Simulation summary

| crystal | system | functional | remark | energy change on adsorption of the intact reactant (negative if bound) [eV] | reaction energy from separated reactants to product [eV] |
|---|---|---|---|---|---|
| (100) silicon with a 2×1 dimer reconstruction and every dimer atom singly F-terminated | etch step (*Si)2(*SiF)SiF + CF2(g) → (*Si)(*SiF)SiF-CF2-*Si (CF2 inserting into the Si-Si back bond), lateral cell size: 1.18 nm² | RPBE//r²SCAN+rVV10 | not checked against measurements | 0.18 | -0.83 |